Computed values

Task: estimate the DFT-r2SCAN result for substitutional Si on Ru sites at the Σ3 (111)[1-10] STGB in CsCl-structured RuAl (3.24 solute atoms per nm²).
Answer: shortest Si-Ru distance 2.32 Å, shortest Si-Al distance 2.56 Å, Bader charge of the Si solute -0.57 e and expansion normal to the boundary, relative to the clean one 0.02 Å